DFT (r2SCAN) gives Sr4SnS5 [#87] an atomic volume of 27.1 Å³ per atom.
EAM (force field) gives Pt2AuPd5 [#139] an atomic volume of 14.9 Å³ per atom.